Simulation summary

Compound  Space group  Case  Method  Remark  Result
wurtzite Al0.83Sc0.17N with Y on 2.08% of the cation sites  -  stress-free, one quasi-random Al39Sc8YN48 cell  LDA  the same calculation in r2SCAN+rVV10 missed its lab check  in-plane optical dielectric constant (perpendicular to c) 5.00; ε_zz^∞ (z ∥ c) 5.23
a-SiOCN containing 11 at.% H (Si₄₀O₄₀N₁₈C₁₀H₁₄ cell)  -  reaction Si-O + NH3 → Si-NH2 + H-O of one molecule with one Si-O bond, at one 1.62 Å bond picked as typical, with the attacked Si bonded to 3 O and 1 N, and the leaving O to 2 Si at an angle of 120° to the bond  rev-vdW-DF2 on r2SCAN+rVV10 geometries  not checked against measurements; the glass is a bond-switching model  ΔE(free molecule + empty glass → pre-reaction complex) -0.61 eV
tungsten disilicide (WSi₂)  I4/mmm, #139  point defect Taᵢ  RPBE on r2SCAN geometries  not checked against measurements; may not be converged with the cell's size; it pushes an atom of W off its site  E_sol(Ta) vs. bulk Ta 7.56 eV
clean (0001) surface of ruthenium  -  I atom (bonded to Hf, and to 2 Ru of the surface; one of 2 alike) of intact adsorbed HfI4, coverage 0.99 per nm²  r2SCAN ΔSCF on r2SCAN+rVV10 geometries  its lab check passed, but had no case like this; partly dissociated, with a bond stretched by over 18%  Fermi-referenced I 3d5/2 XPS binding energy calibrated to a single measured peak 620.11 eV
formation of SiF₄ and SiH₃(OH) from HF and SiF₃(OSiH₃) in aqueous solution  -  undissociated molecules at 1 mol/L in pure water, no explicit solvent  PBE0-D3(BJ)/SMD//B3LYP-D4  checked against only a few measurements; the continuum hydrates HF too weakly  ΔG_rxn at 25 °C -9.0 kJ/mol
carbon (C)  P6₃/mmc, #194  graphitic structure, in shear on (0001) along [1-100], other stresses relaxed  r2SCAN+rVV10  -  shortest C–C bond length at peak stress among bonds present in the unstrained crystal 1.42 Å; d_max(C–C) at peak stress over the neighbour pairs of the undeformed lattice 1.42 Å
amorphous Si3N4 with 4.3 NH2 and 4.3 NH per nm²  -  reaction N-H* + Ru(tmm)(CO)3 → N-Ru(CO)3(tmm·H)* (Ru(tmm)(CO)3 = tricarbonyl(trimethylenemethane)ruthenium) at a full inhibitor layer of benzotriazole (bound by benzotriazole + NH2* → C6H4N3* + NH3; 3.4 per nm²), 1.16 nm² cell, gas at 10 Pa  transition-state theory on HSE06-D3(BJ)//r2SCAN+rVV10  not checked against measurements; a higher saddle may lie on the way; from a constrained structure, not a true saddle; its edge-sharing tetrahedra may be unusually reactive; one patch of a glass that a learned potential made; the slab has a lower form; the true top may be higher; with estimated vibrations  Arrhenius activation energy of the reaction from the adsorbed state at 250 °C 3.15 eV; log10 k_fwd (k_fwd in s⁻¹, adsorbed reactant) at 250 °C -17.1; common logarithm of the rate coefficient for the reverse process (per second) at 250 °C 6.9; log10(r_fwd / s⁻¹) per site at 250 °C, reverse reaction neglected -25.6
bare Mo(110) versus AlN(0001), with NH2 on three in four of the top Al atoms and NH3 on the rest  -  initial uptake of MoCl5 after the inhibitor (dimethylamino)trimethylsilane (100 Pa; a layer with a one-molecule gap in each cell wherever it stays), precursor at 10 Pa  transition-state theory on r2SCAN+rVV10 (no better than guessing on published processes)  this method missed its lab check on sticking probabilities; first steps on ideal surfaces, not a film's selectivity; this approach missed its lab check on selectivity; uptake on AlN may be too low; uptake on Mo(110) may be too high  log10 of the uptake rate ratio of Mo(110) to AlN at 250 °C 3.2; log10 of the uptake rate ratio of Mo(110) to AlN at 400 °C 3.6; log10 of the uptake rate ratio of Mo(110) to AlN at 550 °C 3.8